Calculated properties

single carbon atom on a pristine suspended single-layer 1H-MoS2 membrane, at the landing position
functional: r2SCAN+rVV10
wavenumber of the guest's highest vibration in the harmonic approximation (sheet immobilised): 713 cm^-1
2nd highest harmonic vibrational frequency of the guest (sheet fixed): 707 cm^-1
wavenumber of the guest's 3rd highest vibration in the harmonic approximation (sheet immobilized): 655 cm^-1